Simulation summary

perovskite-type rubidium niobate (Amm2), under biaxial strain of -4.5% in the (001) plane
functional: PBEsol
remark: without LO-TO splitting
highest phonon wavenumber at q = 0 (without LO–TO splitting): 665 cm-1

Al2BiLuO6 (Fm-3m), P = 6 GPa
functional: PBE
volume: 10 Å3/atom

Sc2Te3 (scandium sesquitelluride), freestanding sheet
functional: PBE
ionization potential: 5.3 eV

LaBi2O4Cl (P4/mmm), on the lattice of YBi2O4Cl
functional: PBE+U
remark: doubtful
reciprocal of the direction-averaged inverse hole effective mass: 0.957 m_0

OsNbLi2O6 (R3), under biaxial strain of +1.2% in the (0001) plane
functional: SevenNet-0 (machine-learned potential)
strain-induced change in total energy: 1.564 meV atom⁻¹
half-trace of the in-plane stress tensor (compression negative): 1.938 GPa

B2AlP2As (P3m1), -1.2% [0001] uniaxial strain
functional: PBE+D3
remark: without LO-TO splitting
highest phonon wavenumber at q = 0 (without LO–TO splitting): 769 cm-1

SnHf2Sr3O9 (P4/mmm), [110], [001] shear strain component = +1.8%
functional: PBE
reciprocal of the direction-averaged inverse hole effective mass: 1.349 m_0
strain-induced change in total energy: 1.148 meV atom⁻¹
stress in shear: 1.464 GPa

WMoS4 (P-6m2)
functional: LDA
effective mass of electrons: 0.53 m_0

ordered Sn0.25Ge0.75Se (Pm)
functional: LDA
remark: doubtful: it includes the strain energy of another functional's geometry
enthalpy of formation: -0.2 eV atom⁻¹

MoReO6 (P4mm)
functional: PBEsol
volume: 13 Å3/atom

Co2TaZr2Si3 (Cmc21), under biaxial strain of -1.6% in the (001) plane
functional: PET-OMat-S (machine-learned potential)
volume: 15 Å3/atom

SnS2, sheet
functional: PBE
mean 2D Young's modulus: 65.18 N/m